* triclinic ruthenium tetraphosphide, (001) facet, 18.6 Å film: MACE-MPA-0 (machine-learned potential) surface energy σ 1.2 J/m2